Simulation summary

At the DFT-PBEsol level, the (112̄0) surface of ordered Cs₁.₅Rb₀.₅NaAs (P3m1) (t_film = 8.1 Å) (remark: doubtful) shows an electron work function of 2.33 eV.
At the DFT-HSE06 level, the (010) surface of B₂CoMn (Pmc2₁) (t_film = 11.9 Å) (remark: doubtful: the cells may be in different spin or electronic states, so their differences needn't come from the stated change) shows an electron work function of 3.90 eV.
According to DFT-PBEsol, the (100) surface of ThCr2Si2-type TbFe2Ge2 (I4/mmm) (5.9 Å film) has an electron work function of 3.94 eV.
According to r²SCAN+rVV10, the (100) surface of Rh4CoNi5 (C2/m) (12.8 Å film) has an electron work function of 4.56 eV.